First-principles data

NH4HCO2 [Pc] by r2SCAN+rVV10 → shortest H–N distance 1.03 Å, shortest C–H distance 1.11 Å, shortest C–O distance 1.26 Å
VRh4Zn3 [Pmmm] by r2SCAN meta-GGA → shortest V–Rh distance 2.49 Å, shortest Rh–Zn distance 2.56 Å
ZnBeI4 [I222] by r2SCAN+rVV10 → shortest Be–I distance 2.44 Å, shortest Zn–I distance 2.61 Å
LaY2Te4 [Cmcm] by r2SCAN+rVV10 → shortest Y–Te distance 3.01 Å, shortest La–Te distance 3.22 Å
LiAuAl [P6_3/mmc] by r2SCAN meta-GGA → shortest Au–Al distance 2.57 Å, smallest lithium–lithium separation d_min 2.73 Å
Y2ON [C2/c] by r2SCAN meta-GGA → shortest Y–N distance 2.38 Å, shortest Y–O distance 2.41 Å
Ca6IrPt [P-31c] by r2SCAN meta-GGA → shortest Ca–Ir distance 2.78 Å, shortest Ca–Pt distance 2.84 Å
TaWZn4 [F-43m] by r2SCAN meta-GGA → smallest zinc–zinc separation d_min 2.45 Å, shortest Ta–Zn distance 2.88 Å, shortest W–Zn distance 2.88 Å
SrSc4Ni5 [P4/mmm] by r2SCAN meta-GGA → shortest Sc–Ni distance 2.61 Å, shortest Sr–Ni distance 3.20 Å
SrCaZr8(PO4)12 [P-1] by r2SCAN meta-GGA → shortest P–O distance 1.52 Å, shortest Zr–O distance 2.01 Å, shortest Ca–O distance 2.46 Å, shortest Sr–O distance 2.56 Å
CoInZrSe3 [Cmcm] by r2SCAN meta-GGA → shortest Co–Se distance 2.38 Å, shortest Zr–Se distance 2.71 Å, shortest In–Se distance 3.20 Å
C8H13ClN4O3 [C2] by r2SCAN+rVV10 → shortest H–N distance 1.02 Å, shortest C–H distance 1.08 Å, shortest C–O distance 1.23 Å, smallest carbon–carbon separation d_min 1.36 Å, shortest H–Cl distance 2.08 Å
MgNi2P2 [I4/mmm] by r2SCAN meta-GGA → smallest phosphorus–phosphorus separation d_min 2.17 Å, shortest Ni–P distance 2.23 Å, shortest Mg–P distance 2.91 Å
Mg2Pd2Au7 [Immm] by r2SCAN meta-GGA → shortest Pd–Au distance 2.78 Å, shortest Mg–Au distance 2.81 Å
C12H22CoO6 [P-1] by r2SCAN+rVV10 → shortest H–O distance 0.99 Å, shortest H–C distance 1.08 Å, shortest C–O distance 1.26 Å, shortest Co–O distance 2.01 Å
Sc2IrGa [P4/mmm] by r2SCAN meta-GGA → shortest Sc–Ga distance 2.83 Å, shortest Sc–Ir distance 2.83 Å
Hf2TiP2 [P4/mbm] by r2SCAN meta-GGA → shortest Hf–P distance 2.59 Å, shortest Ti–P distance 2.59 Å
MnTaO3F [P-1] by r2SCAN+U → shortest Ta–O distance 1.78 Å, shortest Mn–O distance 2.00 Å, shortest Ta–F distance 2.11 Å
Pd4Pt4Te [I4/mmm] by r2SCAN meta-GGA → smallest platinum–platinum separation d_min 2.78 Å, smallest palladium–palladium separation d_min 2.80 Å, shortest Pd–Te distance 2.82 Å
Y2NiRuAl4 [Amm2] by r2SCAN meta-GGA → shortest Ni–Al distance 2.45 Å, shortest Ru–Al distance 2.55 Å, shortest Y–Ru distance 2.80 Å, shortest Y–Ni distance 2.81 Å
Ba2RhZnN [P2_1/m] by r2SCAN+rVV10 → shortest Rh–N distance 1.91 Å, shortest Rh–Zn distance 2.43 Å, shortest Ba–N distance 2.70 Å
FePt15Zn4 [P4/mmm] by r2SCAN meta-GGA → shortest Fe–Pt distance 2.73 Å, smallest platinum–platinum separation d_min 2.73 Å, shortest Pt–Zn distance 2.74 Å
Ca2PbBr6 [C2/m] by r2SCAN+rVV10 → shortest Ca–Br distance 2.89 Å, shortest Pb–Br distance 3.02 Å
BeFeF5 [Pnma] by r2SCAN+U → shortest Be–F distance 1.55 Å, shortest Fe–F distance 1.92 Å
Rb3Tm3NpS8 [R-3m] by r2SCAN+rVV10 → shortest Np–S distance 2.71 Å, shortest Tm–S distance 2.71 Å, shortest Rb–S distance 3.31 Å
La8Ir3 [R-3] by r2SCAN meta-GGA → shortest La–Ir distance 2.88 Å
CeScH2Br4 [P-6m2] by r2SCAN+rVV10 → shortest Ce–H distance 2.20 Å, shortest Sc–H distance 2.20 Å, shortest Sc–Br distance 2.83 Å, shortest Ce–Br distance 2.99 Å
ScCoPdSn [F-43m] by r2SCAN meta-GGA → shortest Co–Sn distance 2.78 Å, shortest Sc–Co distance 2.78 Å, shortest Sc–Pd distance 2.78 Å
Sc6P5Cl [C2/m] by r2SCAN meta-GGA → shortest Sc–P distance 2.54 Å, shortest Sc–Cl distance 2.79 Å
AgAuF4 [C2/c] by r2SCAN+rVV10 → shortest Au–F distance 1.94 Å, shortest Ag–F distance 2.47 Å
WMoC2 [Imm2] by r2SCAN meta-GGA → shortest W–C distance 2.19 Å, shortest Mo–C distance 2.20 Å
C10H10Br2N6O2Zn [P2_1/m] by r2SCAN+rVV10 → shortest N–H distance 1.01 Å, shortest C–H distance 1.08 Å, shortest C–O distance 1.24 Å, shortest C–N distance 1.33 Å, shortest Zn–N distance 2.07 Å, shortest Zn–Br distance 2.33 Å